With r2SCAN meta-GGA, we obtain for the (010) surface of BeGe20Si10N40 (space group Pm) a surface energy of 2.01 J/m². Calculations on HgSc₂S₄ (space group Fd-3m, No. 227) with an optimally tuned hybrid with spin-orbit coupling yield a calculated band gap of 1.36 eV. With HSE06 hybrid DFT, we obtain for BaIr2P2 (space group P3221) a calculated least direct gap of 0.52 eV and a calculated band gap with spin-orbit coupling of 0.37 eV. With r2SCAN meta-GGA, we obtain for MgZnGeSeBrCl₃ (space group P3m1, No. 156) a net magnetic moment of 0.00 μB per atom. With HSE06 hybrid DFT, we obtain for CrTiMoO₈ (space group P2₁/m, No. 11) a calculated band gap of 3.10 eV. Calculations on Ta₂MnAl₃ (space group P6₃/mmc, No. 194) with r2SCAN meta-GGA yield a largest atomic moment of 2.97 μB, a magnetisation of 0.00 T, a size of the spin polarisation at Fermi level of 0.00 % and a lead of parallel spins over the best other order of -160 meV per magnetic atom. Calculations on a He interstitial (Heᵢ) in Na₂Mg₂NiAl₂₂Ti₂O₄₁ (space group C2/m, No. 12) with r2SCAN meta-GGA yield a binding energy of one added He atom of -0.28 eV, a volume that one added He atom takes up of -1.5 Å³ and a change of the cell's net moment with one He atom added of 0.00 μB. With r2SCAN meta-GGA, we obtain for Pd₅Ge₂ (space group C2/c, No. 15) an elongation of the equilibrium shape of 1.04, a flatness of the equilibrium shape of 1.03, a share of the equilibrium shape on its main form of face of 20 %, a mean surface energy of the equilibrium shape of 1.29 J/m², a formation energy of a 5 nm particle of -0.275 eV per atom and a sphericity of the equilibrium shape of 0.97.